aluminium chloride (#167) by SCAN => calculated widest gap near the Fermi level 3.876 eV, calculated gap between filled and empty levels 3.876 eV
ZrTiSe4 (#10), (100) biaxial strain, ε∥ = -1.5% by r2SCAN => density of states within about 0.4 eV of the Fermi level 0.196 states/eV per atom
antifluorite Na2S (Fm-3m), neutral S vacancy, 48-atom cell by PBE => calculated widest gap near the Fermi level 1.629 eV, calculated gap between filled and empty levels 1.118 eV
InGaSe2 (#160), neutral selenium-site vacancy (V_{Se}) (next to 3 In), -1.6% biaxial epitaxial strain on (0001) (ordered-phase indexing), 28-atom simulation cell by PBE0@PBE => calculated widest gap near the Fermi level 2.108 eV, calculated gap between filled and empty levels 2.108 eV
Hf2GeSiTe2 (#115), tantalum substituting for hafnium (Ta_{Hf}), site fraction 1/8 by PBEsol => substitution energy 1.32 eV
Rb2CdI4 (#139) by PBEsol => electron effective mass 0.46 electron masses
MnCoB4 (#25), aluminum substituting for cobalt (Al_{Co}), site fraction 1/4 by r2SCAN => density of states within about 0.4 eV of the Fermi level 0.322 states/eV per atom
Sc2InAlO6 (R3), Si substituting for Al, 1 in 4 by r2SCAN => lattice constant a 5.248 Å, lattice constant c 14.02 Å, mean distance from the doped site to its 6 nearest neighbours 1.831 Å, change in volume per atom 0.594 %
LuYAl2O6 (Imm2), neutral Lu-on-Al antisite, 40-atom cell by PBE => mean outward shift of the defect site's first shell of neighbours 0.176 Å, largest shift of a host atom 0.228 Å
potassium metasilicate (#63) by PBEsol => formation energy -2.32 eV per atom; vs expt.: K2SiO3 (phase not stated): formation enthalpy = -365.9 kcal/mol (298 K)
Sb4Se3Te3 (#8), two-dimensional structure, 1 ML by r²SCAN+rVV10 (remark: doubtful) => ionization energy 5.07 eV
HfFe2 (Fd-3m), Zr substituting for Hf, 1 in 8 by PBE (remark: doubtful: it includes the strain energy of another functional's geometry) => substitution energy 0.16 eV
NiCuAl3 (#156), (11-20) surface plane, 6.2 Å thick film by SevenNet-l3i5 (machine-learned potential) => surface energy 1.34 J/m²
Ni2SbTe2 (P63/mmc) by LDA (remark: doubtful: it includes the strain energy of another functional's geometry) => formation energy -0.30 eV per atom
L12 PdCu3 by EAM (force field) => bulk modulus 123 GPa
Hg5S4Te (#119) by rSCAN (remark: doubtful: it includes the strain energy of another functional's geometry) => formation energy -0.19 eV per atom